Computed values

r2SCAN+rVV10 predicts that the silver gallium selenide AgGa$_2$Se$_4$ (space group P$\bar{4}$2m) has a density of states within about 0.4 eV of the Fermi level of 0.412 states/eV per atom. r2SCAN+rVV10 predicts that Zn substituting for Ni in Ni2AuSn4 (space group R-3m) (1 in 8) has a density of states within about 0.4 eV of the Fermi level of 0.358 states/eV per atom.